Computed values

At the PBEsol level, antipolar orthorhombic (Pbca) Hf0.5Zr0.5O2 with Ba on 9.38% of the cation sites and compensating vacancies on 4.69% of the O sites (stress-free, one quasi-random Zr15Hf14Ba3O61 cell) (remark: not checked against measurements) shows a shortest axis of the pseudocubic unit cell of 5.072 Å, an intermediate pseudocubic lattice parameter of 5.141 Å and a largest of the three pseudocubic cell lengths of 5.271 Å.
According to transition-state theory on optB88-vdW//r²SCAN+rVV10, tetrakis(dimethylamido)hafnium adsorbed on a full inhibitor layer of (dimethylamino)trimethylsilane (bound by SiMe3(NMe2) + H* → SiC3H9* + C2H7N; 3.0 per nm²) on hydroxylated m-ZrO2(-111) with 4.5 bridging OH/nm² (1.33 nm² supercell, gas pressure 10 Pa) (remark: not checked against measurements; with estimated vibrations) has a log10 of the fractional coverage of physisorbed or chemisorbed intact molecules in equilibrium with the gas at 250 °C, not counting reactions of -7.3.